Calculated properties

- cubic Mg₃MnNi₂(111) (space group Fd3̄m), top layer half a layer of Mn, then 3 Mg: r²SCAN E_surf 1.18 J m⁻²
- orthorhombic Mo₂N(010) (space group Pbcn), top layer N, then 2 Mo: r²SCAN E_surf 2.59 J m⁻²